Simulation summary

Calculations on the transition state of the gas-phase silylation MoH2(EtCp)2 + SiH4 → MoH2(EtCp)(SiH3) + EtCpH (singlet path; EtCpH: 1-ethylcyclopentadiene) with ωB97X-D3(BJ) yield a Mo-C distance (breaking bond) of 2.18 Å, a Mo-C Mayer bond order (breaking bond) of 1.81, a H-Si distance (breaking bond) of 2.11 Å, a H-Si Mayer bond order (breaking bond) of 0.18, a Mo-Si distance (forming bond) of 2.47 Å and a Mo-Si Mayer bond order (forming bond) of 0.87.